We ran ωB97M-V//ωB97X-D3(BJ) on the gas-phase dissociative ionization e⁻ + GeMeBr → GeBr + CH3⁺ + 2 e⁻ (remark: not checked against measurements) and found that its thermodynamic threshold (T = 0 K) is 12.42 eV. We ran CCSD(T)//ωB97X-D3(BJ) on the process RhF2(NH2)(g) + e⁻ → RhF(NH2)(g) + F⁺(g) + 2e⁻ (remark: not checked against measurements; a ground state's spin is unsure) and found that its thermodynamic threshold (T = 0 K) is 20.84 eV. When the gas-phase ion-pair formation e⁻ + SiH2(CF3) → SiH2⁺ + CF3⁻ + e⁻ is calculated with CCSD(T)//ωB97X-D3(BJ) (remark: not checked against measurements), the thermodynamic threshold (T = 0 K) is 9.95 eV. We ran r2SCAN-D4//ωB97X-D3(BJ) on the gas-phase dissociative electron attachment e⁻ + HfF2(NMe2) → HfF(NMe2)⁻ + F (remark: not checked against measurements) and found that its thermodynamic threshold (T = 0 K) is 6.59 eV.